DFT results

At the ωB97M-V//ωB97X-D3(BJ) level, F-atom loss on electron ionization of gaseous AlF₂Cl (products: AlFCl⁺ + F + 2 e⁻) (remark: not checked against measurements) shows a thermochemical threshold at 0 K of 14.74 eV. According to ωB97M-V//ωB97X-D3(BJ), gaseous ScCp (name: (cyclopentadienyl)scandium) has a ground-state multiplicity of 3. According to PBE0-D3(BJ)//ωB97X-D3(BJ), the gas-phase dissociative electron attachment e⁻ + disilazane → SiH3NHSiH2⁻ + H (remark: not checked against measurements) has a thermochemical threshold at 0 K of 2.37 eV. At the harmonic transition-state theory on RPBE//rev-vdW-DF2 level, the reaction Si2Cl6* → 2 SiCl3* on Si-terminated TiSi(210) (axes b < c < a) (remark: DFT didn't follow the whole path) shows a log10 of the reverse rate constant in s⁻¹ at 300 °C, per site at unit coverages of -9.2 and a log10 of the reactive sticking coefficient at 300 °C of -16.0. At the harmonic transition-state theory on r2SCAN+rVV10//rev-vdW-DF2 level, the reaction Ru(dmbd)(CO)3* → Ru(dmbd)(CO)2* + CO* on Ru(0001) precovered with 7.5 H per nm² (1.59 nm² cell, dmbd: 2,3-dimethylbutadiene) (remark: the same calculation in rev-vdW-DF2 missed its lab check on clean surfaces' barriers; may be too fast, as any rise to the separated fragments isn't counted) shows a log10 of the reactive sticking coefficient at 300 °C, neglecting site blocking by the layer of 0.0. According to rev-vdW-DF2//r2SCAN+rVV10, the reaction Hf(CH3)3* + Cl* + CH4(g) → Hf(CH3)4* + HCl(g) at a top Hf atom (originally bonded to 4 O and 3 Cl) on m-HfO₂(-111) chlorinated to 9.2 Cl per nm² (1.31 nm² cell) (remark: not checked against measurements; includes the strain of a crowded layer; may include a rearrangement of the surface) has a ligand-uptake reaction energy of 2.42 eV. At the r2SCAN+rVV10 level, adsorbed C₂H₅ on hydroxylated alpha-Al₂O₃(0001), 15.3 bridging OH/nm² (coverage 0.73 per nm², intact) shows a net Bader charge of the adsorbate of 0.02 e, an adsorption-induced vacuum level shift of -0.05 eV and an absolute Hirshfeld spin moment of the adsorbate of 0.94 Bohr magnetons. At the hybrid DFT (HSE06) level, a defect pair of bismuth on a lattice site and the vacancy in diamond cubic Si (space group Fd-3m, no. 227) (net spin 2 μB at charge +1 and 1 μB at charge 0) (remark: the spin is unsure; may be a broken-symmetry spin state; such values missed their lab check) shows a FWHM at 0 K of the luminescence from electron capture by a centre of charge +1 of 0.09 eV and a photoluminescence linewidth at 0 K for recombination of a valence-band hole with the defect in charge state 0 of 0.06 eV.